* La2V3Ge4 (space group P2_1/c, No. 14): r2SCAN average net Bader charge per La atom 1.33 e, average net Bader charge per V atom 0.85 e, average net Bader charge per Ge atom -1.31 e
* Ce2MnO2S2 (space group C2/m, No. 12): r²SCAN shifted to the HSE06 gap long-wavelength limit of the optical refractive index n_∞ 2.27, ε_∞ 5.13, real part of the complex refractive index at 589 nm 2.35, birefringence in the long-wavelength limit 0.050, birefringence (λ = 589 nm) 0.031, Abbe no. 18
* Y3AuIn2 (space group P4/mmm, No. 123): r2SCAN V_zz(In) -8.88 ×10²¹ V/m², EFG asymmetry parameter η at the In site 0.00, magnitude of the In quadrupole coupling constant 166 MHz, max. NQR freq. (In) 27.6 MHz
* YPSe (space group Pnma, No. 62): r2SCAN G-modulus 47.5 GPa, modulus of elasticity in tension 118 GPa, Poisson's coefficient ν 0.24, density 5.07 g/cm³, incompressibility K 75.0 GPa, elastic anisotropy index Aᵁ 0.39
* Ti5Co3 (space group P4/mmm, No. 123): r2SCAN volume 14 Å^3/atom
* C8H9CuF8N4Sb (space group P4/nmm, No. 129): r²SCAN+rVV10 in-plane (ab) electron effective mass 47 m0
* K2Ni3S4 (space group Fddd, No. 70): r²SCAN shifted to the HSE06 gap refractive index for 589 nm light polarised parallel to the a-axis 2.72, refractive index n along [010] at λ = 589 nm 2.72, refractive index for 589 nm light polarised parallel to the c-axis 2.63
* Y2CoNi3As4 (space group P-4m2, No. 115): r2SCAN Y 4d orbital occupancy per atom 2.2, normalized first moment of the occupied Y 4d projected density of states about E_F -3.26 eV, Co 3d orbital occupancy per atom 7.8, normalized first moment of the occupied Co 3d projected density of states about E_F -2.27 eV, Ni 3d orbital occupancy per atom 8.9, normalized first moment of the occupied Ni 3d projected density of states about E_F -2.48 eV
* KBeAcF6 (space group P2_1/m, No. 11): r2SCAN volume 15 Å^3/atom
* HgUI4 (space group C2/c, No. 15): r²SCAN+rVV10 Hg 5d orbital occupancy per atom 10, occupied Hg 5d band centre relative to the VBM -5.11 eV, U 6d orbital occupancy per atom 2.4, U 5f orbital occupancy per atom 2.9, occupied U 5f band centre relative to the VBM -1.28 eV, I 5p orbital occupancy per atom 5.1
* Ti2Pd2Cu2InAl (space group P-4m2, No. 115): r2SCAN G-modulus 47.3 GPa, modulus of elasticity in tension 129 GPa, Poisson's coefficient ν 0.36, density 8.01 g/cm³, incompressibility K 152 GPa, elastic anisotropy index Aᵁ 3.9
* Sc6C2O3N (space group C2/m, No. 12): r2SCAN volume-normalised absorption cross-section of a small spherical particle in water over 400–700 nm 10 μm²/μm³, volume-normalised absorption cross-section of a small spherical particle in water over 700–1350 nm 19 μm²/μm³